Mg₂(PO₄)Cl (space group Pna2₁) | r2SCAN+rVV10 | energy of formation: -2.77 eV/atom
RbNdO₂ (space group R3̄m) | r²SCAN | energy of formation: -2.79 eV/atom
CdBe4Te5 (space group I-4) | r²SCAN | energy of formation: -0.46 eV/atom
Cu₂Sn (space group P4/nmm) | r²SCAN | energy of formation: 0.04 eV/atom
PdAu6Zn2 (space group P42/mnm) | r²SCAN | energy of formation: -0.18 eV/atom
Ba3Sb2O6 (space group P-1) | r²SCAN | energy of formation: -2.40 eV/atom
CdSnAsP (space group I2₁2₁2₁) | HSE06+D3 | energy of formation: -0.13 eV/atom
double perovskite Ca₂CrWO₆ | HSE06 | energy of formation: -2.61 eV/atom
alpha-titanium (space group P6₃/mmc) | PBEsol | energy of formation: 0.01 eV/atom
La₄O₄Se₃ (space group Amm2) | HSEsol | energy of formation: -3.07 eV/atom
pinchite (Hg₅O₄Cl₂) | r²SCAN | energy of formation: -0.53 eV/atom
BaGe(PO₄)₂ (space group P3̄) | r2SCAN+rVV10 | energy of formation: -2.62 eV/atom
K2SrNb5SbCl18 (space group P1) | HSE06 | energy of formation: -1.58 eV/atom
As2O5 (space group P212121) | r²SCAN | energy of formation: -1.21 eV/atom; vs measured: formation enthalpy -924.9 kJ/mol
WNi₆Zn (space group P4/mmm) | r²SCAN | energy of formation: -0.13 eV/atom
WSi (space group P4/nmm) | r²SCAN | energy of formation: -0.23 eV/atom
Ti₄CO₅ (space group C2/m) | r²SCAN | energy of formation: -2.75 eV/atom
RaTiO₃ (space group R3m) | r2SCAN+rVV10 | energy of formation: -3.37 eV/atom
silver niobium oxide (space group Cmcm) | HSE06 | energy of formation: -1.93 eV/atom
La₂MoO₆ (space group I4₁/acd) | r²SCAN | energy of formation: -3.18 eV/atom
BaSnCl₂F₂ (space group P4mm) | HSE06 | energy of formation: -2.51 eV/atom
Zr₄ON₃ (space group Cmmm) | r²SCAN | energy of formation: -2.12 eV/atom
Ti₂₇BN₂₇ (space group R3m), spin polarisation off | r²SCAN | energy of formation: -1.82 eV/atom
M-terbium tantalate | r²SCAN | energy of formation: -3.57 eV/atom